{"formula": "Bi2Te3-type In2Te3", "sg": "R-3m", "xc": "PBE+D3(BJ)", "D(E) averaged from about 0.2 eV below to about 0.2 eV above E_F [states/eV per atom]": 0.264}
{"formula": "CdZnSnO4", "sg": "Pmma", "case": "(001) in-plane biaxial strain of +0.8%", "xc": "DFT (PBE)", "calculated direct gap E_g,dir [eV]": 0.484}
{"formula": "Pd2Ni6Ge7Si", "sg": "Pm", "case": "(001) in-plane biaxial strain of -1%", "xc": "AM05", "D(E) averaged from about 0.4 eV below to about 0.4 eV above E_F [states/eV per atom]": 0.321}
{"formula": "ZrTiBr3Cl3", "sg": "P31m", "case": "(0001) in-plane biaxial strain of +0.5%", "xc": "PBE+D3(BJ)", "net magnetic moment μ [μB/atom]": 0.04}
{"formula": "ordered In0.75Ga0.25Se", "sg": "Pm", "case": "-2.4% strain applied along the [100] axis", "xc": "HSE06@PBE", "calculated band gap [eV]": 1.11}
{"formula": "ReMo3S8", "sg": "P-6m2", "xc": "GFN1-xTB (tight binding)", "remark": "doubtful: it relaxed to a cell whose proportions differ from the given one's by over 8%; without LO-TO splitting", "highest phonon wavenumber at q = 0 (without LO–TO splitting) [1/cm]": 403}
{"formula": "SbVS4", "sg": "P63/mmc", "xc": "optB86b-vdW", "net magnetic moment μ [μB/atom]": 0.15}
{"formula": "Sn3N4 (tin(IV) nitride)", "sg": "I-43d", "case": "under an applied pressure of 15 GPa", "xc": "PET-OMat-S (machine-learned potential)", "volume [Å³/atom]": 12.6}